First-principles data

formula	space group	system	theory	remark	smallest nearest-neighbour separation between hafnium atoms [angstrom]	minimum interatomic distance r_min for Hf-Si pairs [angstrom]	smallest nearest-neighbour separation between silicon atoms [angstrom]
HfSi	Pnma	randomly placed Si atoms on Hf sites, 6.2 per 100 lattice sites, or 12% of the Hf sites	GGA-PBEsol	many defects may have changed form on relaxing; not fully relaxed	3.23	2.61	2.29